Computed values

CsRb2Hf3Ge3TaO16 in Cmc21 by r²SCANh → total magnetic moment per atom 0.00 μB per atom